Computed values

Calculations on CsCrV2O7 (cesium chromium vanadium oxide) in P2/c, no. 13 with r2SCAN+U yield a mean combined spin moment of each Cr atom and the polarization it induces of 3 Bohr magnetons. With r2SCAN meta-GGA, we obtain for MnPSe3 in R-3, no. 148 a mean combined spin moment of each Mn atom and the polarization it induces of 4.93 Bohr magnetons.